DFT results

crystal, symmetry, system, theory, result
W2Mo13, P-1, "neutral Mo vacancy (site 6 of 7), 30-atom cell, Mo-rich", PET-OMAD-S (machine-learned potential), defect formation energy 3.1 eV
ZrHf₂SiC₄, #156, "B_Si, 1/4 substitution", DD-RSH-CAM, theoretical widest gap near the Fermi level 0.637 eV; theoretical gap between filled and empty levels 0.637 eV; net spin moment of the cell 1 μB; largest spin moment on one atom 0.349 μB